crystal & system & theory & result \\
\hline
adsorbate-free Si(001)-(2×1) strained biaxially by −1.5% in the surface plane & reaction SiH2Cl2(g) → SiHCl2* + H* (dissociative adsorption) at the two atoms of one dimer (bare Si and bare Si), cell cross-section 2.29 nm² parallel to the surface & r²SCAN+rVV10 & new Si-Si bond length in the product 2.32 Å; d_H-Si (new bond, final state) 1.49 Å \\
4H-SiC(11-20) with all other sites capped by H & reaction SiH2(g) → SiH2* (addition to dangling bonds; the Si atom bridges the two sites) at two bonded surface atoms (bare Si and bare C), cell cross-section 1.07 nm² parallel to the surface & r²SCAN+rVV10 & new Si-Si bond length in the product 2.26 Å; d_Si-C (new bond, final state) 1.91 Å \\